First-principles data

At the r2SCAN+rVV10 level, tris(methylcyclopentadienyl)yttrium adsorbed on a full inhibitor layer of aniline (bound by aniline → C6H6N* + ½ H2; 2.7 per nm²), less one molecule per cell, on clean tungsten (110) surface (1.48 nm² cell) (remark: not checked against measurements) shows an adsorption energy for molecular (undissociated) adsorption, negative if favorable of -1.62 eV.
At the r2SCAN+rVV10 level, tricarbonyl(trimethylenemethane)ruthenium adsorbed on a full inhibitor layer of methanesulfonic acid (bound by MeSO3H → CH3SO3* + ½ H2; 5.6 per nm²), less one molecule per cell, on bare TiN(100) surface (1.78 nm² cell) (remark: not checked against measurements; its electronic state is in doubt) shows an adsorption energy for molecular (undissociated) adsorption, negative if favorable of -0.82 eV.
At the r2SCAN+rVV10 level, MoO2Cl2 adsorbed on a full inhibitor layer of (dimethylamino)trimethylsilane (bound by SiMe3(NMe2) + H* → SiC3H9* + C2H7N; 3.3 per nm²), less one molecule per cell, on Si0.5Ge0.5(100) carrying OH on the Si and H on the Ge of each dimer, alternately on either side of the row (1.22 nm² cell) (remark: one random arrangement of the alloy) shows a shortest Mo–O distance between the molecule and the surface (Mo in the molecule, O in the surface) of 2.31 Å and a precursor Mo height above the top non-hydrogen atom of the undisturbed layer of -0.8 Å.
At the transition-state theory on rev-vdW-DF2//r2SCAN+rVV10 level, tricarbonyl(2,3-dimethylbutadiene)ruthenium adsorbed on β-Si3N4(0001) with a mixed termination of Si-H at 6.0 nm⁻² and NH at 6.0 nm⁻² (1.50 nm² cell) (remark: not checked against measurements) shows a log10(k_des/s⁻¹) for molecular desorption at 150 °C of 12.9.
According to transition-state theory on rev-vdW-DF2//r2SCAN+rVV10, the reaction Mo(NtBu)2(NMe2)* + H2 → MoH(NtBu)2* + HNMe2 (with further changes of bonds) on non-crystalline TiO2 with 4.1 OH groups per square nanometre and Mo(=NtBu)2(NMe2) grafted onto O by dimethylamine elimination between Mo(=NtBu)2(NMe2)2 and a surface O-H group (1.46 nm² cell, gas at 10 Pa) (remark: not checked against measurements; one patch of a glass that a learned potential made; other bonds change too; the precursor's own reaction is doubtful) has a log10 of the site-normalized net reaction rate in s⁻¹ at 150 °C, with competing channels neglected of -3.7, a log10 of the site-normalized net reaction rate in s⁻¹ at 250 °C, with competing channels neglected of -2.7, a log10 of the site-normalized net reaction rate in s⁻¹ at 350 °C, with competing channels neglected of -1.9 and a log10 of the site-normalized net reaction rate in s⁻¹ at 450 °C, with competing channels neglected of -1.4.
At the transition-state theory on optB88-vdW//r2SCAN+rVV10 level, trimethylindium adsorbed on a full inhibitor layer of aniline (bound by aniline + OH* → C6H6N* + H2O; 4.2 per nm²) on a-HfO2 slab with 6.7 surface OH per nm² (1.19 nm² cell, gas at 10 Pa) (remark: not checked against measurements; one patch of a glass that a learned potential made; with estimated vibrations) shows a log10(θ) at adsorption-desorption equilibrium for the intact molecule, 250 °C, reactions ignored of -6.0.
At the HSE06-D3(BJ)//r2SCAN+rVV10 level, the reaction O-H* + Ta(NtBu)(NMe2)3 → O-Ta(NHtBu)(NMe2)3* (Ta(NtBu)(NMe2)3 = (tert-butylimido)tris(dimethylamido)tantalum) at a full inhibitor layer of (dimethylamino)trimethylsilane (bound by SiMe3(NMe2) + H* → SiC3H9* + C2H7N; 2.8 per nm²), less one molecule per cell, on a-SiO2 slab with 4.1 surface OH per nm² (1.45 nm² cell) (remark: not checked against measurements; one patch of a glass that a learned potential made; the slab has a lower form) shows a reaction energy from the separated reactants to the adsorbed products of -1.16 eV.
According to r2SCAN+rVV10, the reaction [C4H9S]* + MoO2Cl2 → Cl* + [C4H9S]MoO2Cl at a full inhibitor layer of butanethiol (bound by BuSH → C4H9S* + ½ H2; 5.7 per nm²) on ruthenium (0001) surface with an ordered (2×2) oxygen adlayer in hcp hollows at 1/4 monolayer coverage (1.76 nm² cell) (remark: not checked against measurements; from a constrained structure, not a true saddle; the top may be a constrained point on the way into the layer) has an apparent activation energy relative to the separated reactants of 1.45 eV.
According to ωB97M-V//r2SCAN+rVV10, the reaction Hf(NMe2)4 → Hf(NMe2)3* + NMe2* (Hf(NMe2)4 = tetrakis(dimethylamido)hafnium) on (0001)-oriented hexagonal La2O3 with a hydroxyl-terminated surface carrying 10.0 OH sites per nm² (1.20 nm² cell) (remark: r2SCAN+rVV10 missed its lab check on barriers; a lower path may exist; the slab has a lower form; the surface has many forms, and lower ones may exist) has an apparent activation energy relative to the separated reactants of -0.69 eV.
At the transition-state theory on rev-vdW-DF2//r2SCAN+rVV10 level, the reaction RuCpEt(CO)2 → Ru(C5H5)Et(CO)* + CO* (RuCpEt(CO)2 = dicarbonyl(cyclopentadienyl)(ethyl)ruthenium) at a full inhibitor layer of butanethiol (bound by BuSH → C4H9S* + ½ H2; 6.1 per nm²), less one molecule per cell, on clean copper (111) surface (1.48 nm² cell, gas at 10 Pa) (remark: not checked against measurements; the product can fall back, so it assumes a further step that takes 1 s; with estimated vibrations) shows a log10 of the site-normalized net reaction rate in s⁻¹ at 150 °C, with competing channels neglected of -43.9, a log10 of the site-normalized net reaction rate in s⁻¹ at 250 °C, with competing channels neglected of -38.2 and a log10 of the site-normalized net reaction rate in s⁻¹ at 350 °C, with competing channels neglected of -34.3.
According to optB88-vdW//r2SCAN+rVV10, the reaction O-H* + MoCl5 → O-MoCl4* + HCl on GaN(0001), with OH on three in four of the top Ga atoms and H2O on the rest (1.05 nm² cell) (remark: not checked against measurements; other bonds change too; the polar slab has an unscreened field; the slab has a lower form) has a reaction energy from the separated reactants to the adsorbed products of -1.13 eV, a reaction energy to the fully separated products, referenced to the separated reactants of -0.82 eV and a by-product desorption energy of 0.30 eV.
At the transition-state theory on rev-vdW-DF2//r2SCAN+rVV10 level, tetrakis(dimethylamido)hafnium adsorbed on a full inhibitor layer of bis(dimethylamino)dimethylsilane (bound by SiMe2(NMe2)2 → SiC4H12N* + C2H6N*; 1.3 per nm²), less one molecule per cell, on clean c-TaN(100), distorted (1.54 nm² cell) (remark: not checked against measurements; its electronic state is in doubt; the ideal slab's distortion is peculiar to this cell; with estimated vibrations) shows an activation energy for molecular desorption from the Arrhenius equation at 250 °C of 3.00 eV, a log10(k_des/s⁻¹) for molecular desorption at 150 °C of -10.1, a log10(k_des/s⁻¹) for molecular desorption at 250 °C of -3.3 and a log10(k_des/s⁻¹) for molecular desorption at 350 °C of 1.4.
According to optB88-vdW//r2SCAN+rVV10, the reaction O-H* + HfCl4 → O-HfCl3* + HCl at a full inhibitor layer of trimethoxy(propyl)silane (bound by Si(nPr)(OMe)3 + H* → SiC5H13O2* + CH4O; 2.0 per nm²), less one molecule per cell, on OH-terminated a-WO3 (4.1 OH/nm²) as a model for tungsten native oxide (1.46 nm² cell) (remark: not checked against measurements; one patch of a glass that a learned potential made; other bonds change too) has a reaction energy from the separated reactants to the adsorbed products of -0.86 eV and a reaction energy to the fully separated products, referenced to the separated reactants of -0.43 eV.
At the optB88-vdW//r2SCAN+rVV10 level, MoO2Cl2 adsorbed on a full inhibitor layer of butanethiol (bound by BuSH + NH2* → C4H9S* + NH3; 3.4 per nm²), less one molecule per cell, on Si(100)-(2×1) with one Si–NH2 and one Si–H per dimer and all Si–NH2 sites along the same edge of the row (1.18 nm² cell) (remark: not checked against measurements) shows an adsorption energy for molecular (undissociated) adsorption, negative if favorable of -1.26 eV.
According to rev-vdW-DF2//r2SCAN+rVV10, the reaction Ru(chd)(CO)3 → Ru(CO)3* + chd* (Ru(chd)(CO)3 = tricarbonyl(1,3-cyclohexadiene)ruthenium) on disordered RuO2 layer on Ru(0001), with 3.8 OH per nm² (a model of ruthenium's native oxide) (1.57 nm² cell) (remark: r2SCAN+rVV10 missed its lab check on barriers; its electronic state is in doubt; one patch of a glass that a learned potential made; the saddle may be that of another motion) has an apparent activation energy relative to the separated reactants of 0.86 eV.
At the transition-state theory on optB88-vdW//r2SCAN+rVV10 level, the reaction O-H* + Ru(acac)3 → O-Ru(acac)2* + Hacac (Ru(acac)3 = tris(acetylacetonato)ruthenium) on hydroxylated monoclinic ZrO2 (-111) surface with a bridging OH density of 4.5 nm⁻² (1.33 nm² cell, gas at 10 Pa) (remark: r2SCAN+rVV10 missed its lab check on sticking probabilities; a lower, reacted state exists; crowded by its periodic images) shows an Arrhenius E_a of the reaction from the adsorbed state at 250 °C of 0.82 eV, a decadic logarithm of the rate coefficient in s⁻¹ for reaction out of the adsorbed state at 250 °C of 4.4, a base-10 logarithm of the reverse rate coefficient in s⁻¹ at 250 °C of 4.0 and a decadic logarithm of the reaction probability per incident molecule at 250 °C of -2.9.
According to transition-state theory on optB88-vdW//r2SCAN+rVV10, the reaction Si3H8 → SiH2(SiH3)* + SiH3* on unpassivated, adsorbate-free p(2x2) Ge(100) with asymmetric surface dimers (1.28 nm² cell, gas at 10 Pa) (remark: r2SCAN+rVV10 missed its lab check on sticking probabilities; a lower path may exist; with estimated vibrations) has a log10 of the site-normalized net reaction rate in s⁻¹ at 150 °C, with competing channels neglected of -4.6, a log10 of the site-normalized net reaction rate in s⁻¹ at 250 °C, with competing channels neglected of -3.9, a log10 of the site-normalized net reaction rate in s⁻¹ at 350 °C, with competing channels neglected of -3.4 and a log10 of the site-normalized net reaction rate in s⁻¹ at 450 °C, with competing channels neglected of -3.0.
According to HSE06-D3(BJ)//r2SCAN+rVV10, the reaction [C2H3O2]* + Ru(EtCp)2 → EtCp* + [C2H3O2]Ru(EtCp)* (Ru(EtCp)2 = bis(ethylcyclopentadienyl)ruthenium) at a full inhibitor layer of acetic acid (bound by AcOH + OH* → C2H3O2* + H2O; 4.1 per nm²), less one molecule per cell, on OH-terminated a-MoO3 (4.1 OH/nm²) as a model for molybdenum native oxide (1.46 nm² cell) (remark: not checked against measurements; a structure isn't fully relaxed; one patch of a glass that a learned potential made; the reference layer relaxed to a lower form) has a reaction energy from the separated reactants to the adsorbed products of 1.28 eV.
At the rev-vdW-DF2//r2SCAN+rVV10 level, the reaction MoCl5 → MoCl4* + Cl* at a full inhibitor layer of (dimethylamino)trimethylsilane (bound by SiMe3(NMe2) → SiC5H14N* + H*; 2.7 per nm²) on unpassivated (111)-oriented CoSi2 with a terminal Si-Co-Si trilayer (1.10 nm² cell) (remark: not checked against measurements; includes a rearrangement of the surface; other bonds change too; the inhibitors move aside, over an unknown barrier; the top may be a constrained point on the way into the layer) shows an apparent activation energy relative to the separated reactants of -0.41 eV and a shift of the transition-state energy by the inhibitor, inhibited less uninhibited surface, each at its best site of 1.95 eV.
According to r2SCAN+rVV10, MoO2Cl2 adsorbed on a full inhibitor layer of aniline (bound by aniline → C6H6N* + ½ H2; 3.0 per nm²), less one molecule per cell, on clean rhodium (111) surface (0.99 nm² cell) (remark: r2SCAN+rVV10's magnetism here may be an artefact) has a shortest O–Rh distance between the molecule and the surface (O in the molecule, Rh in the surface) of 2.05 Å, a shortest Mo–Rh distance between the molecule and the surface (Mo in the molecule, Rh in the surface) of 2.55 Å, a precursor Mo height above the top non-hydrogen atom of the undisturbed layer of 0.1 Å and a Q_Bader(adsorbate) of -0.83 e.
At the r2SCAN+rVV10 level, diethylzinc adsorbed on a full inhibitor layer of aniline (bound by aniline + OH* → C6H6N* + H2O; 4.5 per nm²), less one molecule per cell, on a-Al2O3 slab with 7.2 surface OH per nm² (1.11 nm² cell) (remark: not checked against measurements; crowded by its periodic images; one patch of a glass that a learned potential made; the slab has a lower form) shows an adsorption energy for molecular (undissociated) adsorption, negative if favorable of -0.62 eV.
According to optB88-vdW//r2SCAN+rVV10, the reaction MoF6 → MoF4* + F* + F* at a full inhibitor layer of butanethiol (bound by BuSH → C4H9S* + ½ H2; 5.9 per nm²) on clean molybdenum (110) surface (1.54 nm² cell) (remark: not checked against measurements; the inhibitors move aside, over an unknown barrier) has a reaction energy from the separated reactants to the adsorbed products of -1.15 eV.
According to transition-state theory on optB88-vdW//r2SCAN+rVV10, the reaction Ru(EtCp)2 → C14H17Ru* + H* (by C-H scission; Ru(EtCp)2 = bis(ethylcyclopentadienyl)ruthenium) at a full inhibitor layer of bis(dimethylamino)dimethylsilane (bound by SiMe2(NMe2)2 → SiC6H17N2* + ½ H2; 0.7 per nm²) on clean cobalt (0001) surface (1.47 nm² cell, gas at 10 Pa) (remark: not checked against measurements; the inhibitors move aside, over an unknown barrier; with estimated vibrations) has an Arrhenius E_a of the reaction from the adsorbed state at 250 °C of 0.29 eV and a decadic logarithm of the rate coefficient in s⁻¹ for reaction out of the adsorbed state at 250 °C of 10.3.
At the transition-state theory on r2SCAN+rVV10 (no better than guessing on published processes) level, the initial uptake of tricarbonyl(trimethylenemethane)ruthenium with no inhibitor on Cu(100), with half a layer of Cl in fourfold hollows (c(2×2)) versus amorphous SiO2 with 4.1 OH per nm² (precursor at 10 Pa) (remark: this method missed its lab check on sticking probabilities; first steps on ideal surfaces, not a film's selectivity; one patch of a glass that a learned potential made; the reference surface relaxed to a lower form; the slab has a lower form; this approach missed its lab check on selectivity; uptake on Cl-covered Cu may be too high) shows a log10(rate on Cl-covered Cu / rate on SiO2) at 150 °C of -17.6.
At the transition-state theory on r2SCAN+rVV10 level, the reaction [C4H9S]* + HfCl4 → Cl* + [C4H9S]HfCl3 at a full inhibitor layer of butanethiol (bound by BuSH → C4H9S* + ½ H2; 6.5 per nm²) on bare NiAl(110) surface (0.92 nm² cell, gas at 10 Pa) (remark: not checked against measurements; a higher saddle may lie on the way; an inhibitor lifts off the surface, over an unknown barrier; an unconfirmed saddle; with estimated vibrations) shows an Arrhenius E_a of the reaction from the adsorbed state at 250 °C of 1.51 eV, a log₁₀ of the Arrhenius prefactor for the surface reaction starting from the adsorbed state, in s⁻¹, at 250 °C of 12.5, a decadic logarithm of the rate coefficient in s⁻¹ for reaction out of the adsorbed state at 250 °C of -2.1, a base-10 logarithm of the reverse rate coefficient in s⁻¹ at 250 °C of 2.0 and a decadic logarithm of the reaction probability per incident molecule at 250 °C of -16.5.
According to transition-state theory on rev-vdW-DF2//r2SCAN+rVV10, the reaction Mo(PhEt)2 → Mo(PhEt)* + PhEt (Mo(PhEt)2 = bis(ethylbenzene)molybdenum) on AlN(0001) fully covered by NH2 and NH3 in a 3:1 ratio, one per top Al site (1.00 nm² cell, gas at 10 Pa) (remark: this method missed its lab check on sticking probabilities; a higher saddle may lie on the way; a lower path may exist; a structure isn't fully relaxed; an unconfirmed saddle; from a constrained structure, not a true saddle; the polar slab has an unscreened field) has a log10 of the site-normalized net reaction rate in s⁻¹ at 150 °C, with competing channels neglected of -14.7, a log10 of the site-normalized net reaction rate in s⁻¹ at 250 °C, with competing channels neglected of -11.8 and a log10 of the site-normalized net reaction rate in s⁻¹ at 350 °C, with competing channels neglected of -9.9.
At the transition-state theory on rev-vdW-DF2//r2SCAN+rVV10 level, H2 adsorbed on Cu2O(100) with 5.6 bridging OH per nm² (a model of copper's native oxide), carrying the product of O-H* + Ru(acac)2(CO)2 → O-Ru(acac)(CO)2* + Hacac (1.43 nm² cell, gas at 10 Pa) (remark: not checked against measurements; the precursor's own reaction is doubtful; the reference surface relaxed to a lower form) shows a log10(θ) at adsorption-desorption equilibrium for the intact molecule, 250 °C, reactions ignored of -6.2.